Task: estimate the r²SCAN+D4 result for the (10-10) surface of Ca2Mg3Ag in No. 194 (d_slab = 10.5 Å) (remark: doubtful: it includes the strain energy of another functional's geometry).
Answer: surface energy 0.7 J/m2

Task: estimate the SevenNet-0 (machine-learned potential) result for the (11-20) surface of Ba2PdCuP2 in No. 187 (d_slab = 8.3 Å).
Answer: surface energy 0.5 J/m2

Q: What does r2SCAN meta-GGA give for the (11-20) surface of Sc4Pt3Ga in No. 166 (d_slab = 11.6 Å)?
A: The surface energy is 1.2 J/m2.

Q: What does GGA-PBEsol give for the (110) surface of RuPt in P4/mmm (7.6 Å film)?
A: The surface energy is 2.8 J/m2.

Task: estimate the PET-MAD-S 1.6 (machine-learned potential) result for the (100) surface of Sc3Pd2 in No. 127 (d_slab = 7.3 Å).
Answer: surface energy 1.5 J/m2

Task: estimate the r²SCAN+SOC result for the (101) surface of BaNiAuP in No. 129 (d_slab = 11.0 Å) (remark: doubtful: it includes the strain energy of another functional's geometry).
Answer: surface energy 0.7 J/m2

Task: estimate the BEEF-vdW result for the (10-10) surface of Y6GaSn2 in No. 189 (d_slab = 21.3 Å) (remark: doubtful: it includes the strain energy of another functional's geometry).
Answer: surface energy 1.1 J/m2

Q: What does MACE-MPA-0 (machine-learned potential) give for the (100) surface of LaPtGa3 in No. 107 (d_slab = 10.8 Å)?
A: The surface energy is 1.0 J/m2.

Task: estimate the PET-OMat-S (machine-learned potential) result for the (11-20) surface of Nb2SC MAX phase (d_slab = 6.5 Å).
Answer: surface energy 1.8 J/m2

Task: estimate the PET-MAD-S 1.6 (machine-learned potential) result for the (001) surface of CaIrGa4 in Pmma (20.7 Å film).
Answer: surface energy 1.0 J/m2

Task: estimate the r²SCAN+SOC result for the (11-20) surface of HfZr2NbN4 in No. 166 (d_slab = 4.8 Å) (remark: doubtful: it includes the strain energy of another functional's geometry).
Answer: surface energy 2.8 J/m2

Q: What does PET-OMat-S (machine-learned potential) give for the (110) surface of CaInN in No. 129 (d_slab = 10.2 Å)?
A: The surface energy is 0.4 J/m2.